Computed values

formula; space group; case; functional; net spin moment of the cell [μB]; largest spin moment on one atom [μB]
rhombohedral CdSnO3; R32; substitutional aluminum on the tin site, 1 in 6; GGA-PBE; 1; 0.098